First-principles data

Within PET-MAD-S 1.6 (machine-learned potential), Mg2SiSe4 (Fd-3m) is found to have a formation energy from the elements of -0.95 eV per atom.

Zr2CoGe (P21/m) was studied in HSE06 (remark: doubtful: it includes the strain energy of another functional's geometry), where its formation energy from the elements equals -0.50 eV per atom.

Within HSE06, LaCoBN (P4/nmm) (remark: doubtful: it includes the strain energy of another functional's geometry) is found to have a formation energy from the elements of -0.82 eV per atom.

Sc2ZnAl (#123) was studied in PBEsol, where its formation energy from the elements equals -0.44 eV per atom.

Within PBEsol, HfZr3Mo2Ge4 (#38) is found to have a formation energy from the elements of -0.74 eV per atom.

Within r2SCAN, Ru6Pt4CuNiAl4 (#139) is found to have a formation energy from the elements of -0.21 eV per atom.

B2Al3N5 (Imm2) was studied in MS-B86bl, where its formation energy from the elements equals -0.98 eV per atom.

Ge2TeS6 (C2/m) was studied in rev-vdW-DF2, where its formation energy from the elements equals -0.20 eV per atom.